Calculated properties

## 4H-gallium(III) nitride, temperature: 300
Boltzmann equation in r²SCAN results
average lattice thermal conductivity at 300 K (r2SCAN): 177.2 W/(m K)
smallest eigenvalue of the κ_L tensor at 300 K (r2SCAN-BTE): 162.89 W/(m K)
κ_L anisotropy (max/min) at 300 K from the r²SCAN phonon BTE: 1.13
r2SCAN BTE mode-averaged phonon linewidth normalized by frequency at 300 K: 0.16 %
off-diagonal fraction κ_OD/κ_L at 300 K (BTE, r2SCAN): 0.08 %
expt.: GaN (wurtzite, P63mc): thermal conductivity = 2 W/(cm K), or 200 W/(m K)